Computed values

formula; symmetry; system; method; remark; result
Ti(C6H6)2 adsorbed on the N(CH3)2-precovered, Si-terminated C54-TiSi2(111) surface (3.9 N(CH3)2/nm²); -; slab area 1.82 × 10⁻¹⁴ cm² per cell; rev-vdW-DF2; -; "longest Ti-C bond length within the adsorbate 2.25 Å; C-C bond length within the adsorbate 1.43 Å"
diamond cubic Si; Fd-3m; Zn on Si's site next to interstitial Cr, charge 0, spin 2, about Cs symmetry, nucleus: Si with 3 Si at 2.34 to 2.36 Å, 1 Zn at 2.53 Å and 1 Cr at 2.61 Å, 2.61 Å from the atom with the most spin, mean of 2 alike; HSE06; the isotropic part lacks core polarization; "principal ²⁹Si hyperfine value (smallest in size) 17.5 MHz; principal ²⁹Si hyperfine value (middle in size) 20.2 MHz; principal ²⁹Si hyperfine value (largest in size) 27.7 MHz"
cubic Sc2O3; Ia-3; vacancy of O, net spin 0 μB at charge 0 and 1 μB at charge -1; DD-r2SCAN; such barriers missed their lab check, and real ones can be far lower; "classical capture barrier from the configuration-coordinate curves (electron capture at charge 0) 0.00 eV; Marcus capture barrier (electron capture at charge 0) 0.00 eV"
Rh; Fm-3m; C-F pair (interstitial C and F off-centre on a vacant Rh site), 108-site supercell, 3.75 Å apart, sharing no host neighbours, C beside 6 Rh, F beside 3 Rh; PBEsol on rescaled r2SCAN geometries; "not checked against measurements; may include binding to the vacancy beside F"; binding energy (positive if they attract) 0.287 eV
hexagonal WC; P-6m2; WC-type phase, compressed in the [0001] direction under uniaxial stress conditions; r2SCAN; -; "strain energy (at 12% compressive strain) 554.6 meV/atom; strain energy (at 14% compressive strain) 785.5 meV/atom; strain energy (at 16% compressive strain) 1064.8 meV/atom; strain energy (at 18% compressive strain) 1390.8 meV/atom; strain energy (at 19% compressive strain) 1565.1 meV/atom; strain energy (at 20% compressive strain) 1736.8 meV/atom"
alpha-Al2O3; -; complex of Cl substituting for O and Zn substituting for Al, global-minimum configuration found for each charge state; HSE06; not checked against measurements; "relaxation volume (charge +1, Fermi level at the valence band top) 17.5 Å³; relaxation volume (charge +1, Fermi level at the conduction band bottom) 25.7 Å³"
amorphous Ga-Zn oxide (Ga:Zn = 1:5); -; "Zn atom (neighbours O at 1.89, 1.92, 1.97 and 2.03 Å; nearest metal Zn at 2.81 Å), defect-free, quenched sample 3"; r2SCAN ΔSCF; "not checked against measurements; a learned potential made the glass"; core-level Zn 2p binding-energy shift (relative to its element's mean in the defect-free film) -0.69 eV
antipolar Pbca-Hf0.5Zr0.5O2 with 9.38% of the host cations replaced by scandium and 9.38% by phosphorus; -; 0 GPa, Hf13Zr13Sc3P3O64 quasirandom supercell, single configuration; PBEsol; not checked against measurements; energy relative to the polar Pca21 phase 49.7 meV per formula unit
crystalline GaAlAs2 (P-4m2) with 3.4×10²⁰ cm⁻³ of Zn impurities at 3.12% Ga-site occupancy; -; ordered alloy supercell, periodic charge-neutral doping, pristine r2SCAN lattice constants, SOC not included; r2SCAN; not checked against measurements; "Fermi level below the valence band edge 0.118 eV; Fermi level below the conduction band edge 1.551 eV"
orthorhombic ZrSi2; Cmcm; free-standing 1.19 nm thick (110) film, atomic layers: 20, termination: Si on both faces, as-cut spacing to next Si layer: 0.37 Å; PBEsol + non-self-consistent spin-orbit coupling on rescaled r2SCAN geometries; -; density of states at the Fermi level 0.291 states/(eV atom)
rutile SnO2; -; complex of In substituting for Sn and Nb substituting for Sn, charge +1, spin 1/2, about Cs symmetry, nucleus: In with 6 O at 2.09 to 2.28 Å, part of the defect, 2.28 Å from the atom with the most spin; HSE06; the isotropic part lacks core polarization; "isotropic ¹¹⁵In hyperfine coupling a -47.0 MHz; axial ¹¹⁵In hyperfine coupling b (A∥ = a + 2b) -1.88 MHz"
low-cristobalite SiO2(101) (single-silanol coverage: 4.9 nm⁻²); -; "band of the bend of OH bonded to Si (mixed with the Si-O stretch of OH bonded to Si; the lower in wavenumber of 2 such; one mode per cell) at the reacting site after the step O-H* + SiMe3(OEt) → O-SiMe2(OEt)* + CH4, computational cell 1.6 nm² in area"; r2SCAN+rVV10; "not checked against measurements; the product may have lower forms"; infrared intensity (per cell, field normal to the surface) 78 km/mol
(10-10)-oriented AlN whose outermost Al atoms each carry one OH and whose outermost N atoms each carry one H; -; "surface O atom (bonded to Al, and to Si of the adsorbate; level with the adsorbate-free surface's top heavy atom) beside the adsorbed product of the step O-H* + Si2Cl6 → O-Si(SiCl3)Cl2* + HCl (SiCl3 = trichlorosilyl), adsorbate coverage of 1.08 per nm²"; r2SCAN on r2SCAN+rVV10 geometries; "the surface is metastable, as it has a lower form; the product may have lower forms"; "Bader charge of O (ground state) -1.62 e; Bader charge of O (with the core hole, counting its charge) -0.92 e"
monoclinic HfO2(001) hydroxylated to 7.6 bridged OH groups/nm²; -; "C atom (bonded to 3 F and C; C-F 1.32 to 1.38 Å, C-C 1.56 Å) of intact adsorbed hexafluoroacetylacetone (enol), adsorbate coverage of 0.95 per nm²"; PBEsol ΔSCF on r2SCAN+rVV10 geometries; "not checked against measurements; at best metastable, as a reacted form is lower"; core-level C 1s binding-energy shift (relative to C bonded to 3 F and C in gaseous Hhfac, 1.32, 1.34, 1.35 and 1.54 Å from its heavy neighbours) -0.98 eV
hexagonal Ti2AlC; P6_3/mmc; interstitial Cl atom, p(Cl2) = 1 bar, compound formation neglected; RPBE on rescaled r2SCAN geometries; not checked against measurements; "log10 of the solubility in Cl atoms per host atom (100 °C) -21.5; log10 of the solubility in Cl atoms per host atom (400 °C) -14.3; log10 of the solubility in Cl atoms per host atom (800 °C) -10.8"
shorted PbTiO3-based FeCAP (P4mm phase, (001) orientation) with Ir(001) electrodes; -; 16 cation planes, lower termination TiO2, upper termination PbO, face-centered cubic Ir epitaxially strained to the film, no intermixing, single domain, P toward the lower interface; r2SCAN+rVV10; "the same calculation in HSE06 missed its lab check; carriers spilled into the film in r2SCAN+rVV10, so barriers and fields reflect a pinned band edge, not the interface"; "electron barrier (interface that the polarization points away from) 0.72 eV; electron barrier (interface that the polarization points toward) -0.49 eV; hole barrier (interface that the polarization points away from) 1.26 eV; hole barrier (interface that the polarization points toward) 2.47 eV"
reactant complex (RC) for the insertion reaction WBr5 + SiF2 → W(SiBrF2)Br4 in the gas phase; -; calculated as a doublet; r2SCAN-D4//ωB97X-D3(BJ); "not checked against measurements; strong spin-orbit coupling is left out"; enthalpy at 298 K relative to the separated reactants -34.3 kJ/mol
Ge dangling bond with three Ge back-bonds in the near-interface region of Ge(001) covered by GeO2; -; 0.9 Å into the Ge from interface 1, total charge 0, reaction: Ge-H + NH3 → Ge-NH2 + H2; r2SCAN+rVV10; "one path at one site in one model; a route with other bond changes is lower; an end point may not be fully relaxed; not checked against measurements"; energy of the transition state relative to the neutral passivated site alone and NH3 in the gas 1.95 eV
C; Fd-3m; N on C's site next to O on C's site, charge 0, spin 1/2, about Cs symmetry, nucleus: C with 4 C at 1.49 to 1.55 Å, 1.49 Å from the atom with the most spin; HSE06; -; "principal ¹³C hyperfine value (smallest in size) -21.5 MHz; principal ¹³C hyperfine value (middle in size) -23.5 MHz; principal ¹³C hyperfine value (largest in size) -24.8 MHz; core-polarization part of the isotropic ¹³C hyperfine coupling 3.45 MHz"
a-In–Ga–Zn–O with cation ratio In:Ga:Zn = 4:1:1; -; "Zn atom (neighbours O at 1.91, 2.02, 2.16 and 2.16 Å; H at 1.73 Å; nearest metal In at 2.98 Å; 1.73 Å from the defect) at an O vacancy with one H 3.6 Å away (charge -1; as H on metal; the missing O was bonded to 2 In, 1 Ga and 1 Zn; the metals nearest to the vacant site are Zn at 1.8 Å, In at 1.8 Å, Zn at 2.5 Å, In at 2.7 Å and In at 3.5 Å)"; HSE06 on r2SCAN geometries; "such values missed their lab check; a learned potential made the glass; it may ionize in a larger cell; metals trap two of the electrons, and in HSE06 such forms are almost never as stable as charge +1; the sign means little, as η is near 1"; "quadrupole coupling C_Q of ⁶⁷Zn 19.6 MHz; field-gradient asymmetry η 0.91"
reaction IrCp(CO)2* → Ir(CO)2* + (Cp)* on Ir(111) precovered with 5.6 CO per nm²; -; slab area 1.61 × 10⁻¹⁴ cm² per cell; RPBE//rev-vdW-DF2; "an adsorbate's ring lies on the surface, and has nearly left its metal; the reactant is unbound in this method, so this means little"; activation barrier from the adsorbed reactant 0.61 eV
HF-promoted aqueous Si–F hydrolysis in SiH(SiH3)2–F (a model cluster for Si after halogen etching); -; with 3 extra water molecules treated explicitly, 1 mol L⁻¹ etchant, direct pathway involving no adduct; DLPNO-CCSD(T)/CBS//B3LYP-D4 plus ωB97M-V/SMD solvation; this method missed its lab check; Gibbs energy of the product complex relative to the separated reactants (25 °C) 50.6 kJ/mol
the reaction C2H5* → C2H4* + H* on Si-terminated Mo5Si3(110); -; -; harmonic transition-state theory on RPBE//rev-vdW-DF2; -; "log10 of the forward rate constant in s⁻¹ (200 °C) -0.8; log10 of the forward rate constant in s⁻¹ (300 °C) 1.5; log10 of the forward rate constant in s⁻¹ (400 °C) 3.1; log10 of the backward rate constant in s⁻¹ (300 °C, per site at unit coverages) -1.0"
amorphous In-Ga-Zn oxide (In:Ga:Zn = 10:1:1); -; O atom (bonded to 3 In at 2.08 to 2.13 Å), defect-free, quenched sample 5; HSE06 on r2SCAN geometries; "such values missed their lab check; a learned potential made the glass"; quadrupole coupling C_Q of ¹⁷O 4.51 MHz
bare W(110); -; "band of the bend of CH bonded to two C and Ru (mixed with the C-C stretch of CH bonded to two C and Ru; the highest in wavenumber of 6 such; 2 modes per cell) at the reacting site after the step RuCp2 → Ru(C5H5)* + C5H5*, 1.1 nm² cell"; PBEsol; "such values missed their lab check in r2SCAN+rVV10; the product may have lower forms"; harmonic wavenumber (intensity-weighted mean) 1405 cm-1
cubic Y2O3; Ia-3; Al on Y's site, on the Y site with 6 O neighbours at a mean 2.28 Å, net spin 2 μB at charge +2 and 1 μB at charge +1; r2SCAN; "one charge would lose its carrier to a band; the host also self-traps holes; such energies were too low in their lab check"; vertical photoionization energy (hole release from charge +2) 0.69 eV
RuCp2 adsorbed on Ru(10-15) precovered with 8.9 O per nm²; -; slab area 1.69 × 10⁻¹⁴ cm² per cell; RPBE//rev-vdW-DF2; "the same calculation in rev-vdW-DF2 missed its lab check on clean surfaces; the layer rearranges into a higher form than its reference, and a lower one may exist; an adsorbate's ring lies on the surface, and has nearly left its metal; an adsorbed state may be short-lived; the layer has a lower arrangement that the search missed; the search may have missed a lower arrangement of the layer"; change in adsorption energy from the clean surface (positive if weaker) 1.74 eV
aqueous-phase reaction Si(OH)3-Si(OH)3 + HF2⁻ (Si–Si cleavage, Si cluster model); -; microsolvated by 3 extra waters, 1 mol/L etchant, associative route; r2SCAN-D4/SMD//B3LYP-D4; "this method missed its lab check; the change with temperature is unreliable"; log10 of the Eyring rate per bond in s⁻¹ (80 °C, 1 mol/L of etchant) 1.2
gaseous NClBr2; -; name: dibromochloroamine; binary-encounter-Bethe (BEB) theory on G0W0 levels//ωB97X-D3(BJ); not checked against measurements; "total electron-impact ionization cross section at 100 eV 12.9 Å²; total electron-impact ionization cross section at 200 eV 9.88 Å²; total electron-impact ionization cross section at 500 eV 5.62 Å²; total electron-impact ionization cross section at 1000 eV 3.36 Å²"
the reaction SiH3CH3* → SiH2CH3* + H* on Co/Si-terminated CoSi(100) precovered with 20.5 Co per nm²; -; 1.17 nm² cell; harmonic transition-state theory on r2SCAN+rVV10//rev-vdW-DF2; "the same calculation in rev-vdW-DF2 missed its lab check on clean surfaces' barriers; the energy of spin polarization is rev-vdW-DF2's; an adsorbed state may be short-lived; only an estimate, as no saddle converged; the slab's lower magnetic state isn't used; may be too fast, as any rise to the separated fragments isn't counted"; log10 of the backward rate constant in s⁻¹ (300 °C, per site at unit coverages) 7.1
reaction MoCp2Cl2* + Zn* → MoCp2Cl* + ZnCl* on Mo(110); -; -; rev-vdW-DF2; "the barrier may be far too high, as the path may not begin at the reactant's lowest pose; DFT didn't follow the whole path"; "Mo-Cl distance in the transition state (breaking bond) 2.44 Å; Cl-Zn distance in the transition state (forming bond) 4.08 Å; magnitude of the transition state's imaginary frequency (rigid slab) 49 cm-1; net Bader charge on the adsorbate in the transition state -1.16 e; zero-point correction to the forward barrier 0.03 eV"
gaseous W(CO)5(NMe3); -; name: pentacarbonyl(trimethylamine)tungsten; r2SCAN-D4//ωB97X-D3(BJ); not checked against measurements; "vertical ionization energy 7.67 eV; adiabatic ionization energy 7.61 eV; vertical electron affinity 0.55 eV; adiabatic electron affinity 1.03 eV; anion vertical detachment energy 1.29 eV"